Calculated properties

When P-6m2 NbN(10-10)/Fm-3m PbS(100) is calculated with r²SCAN+rVV10 (remark: this method failed a lab check: work of separation), the interface separation energy is 0.763 J m⁻².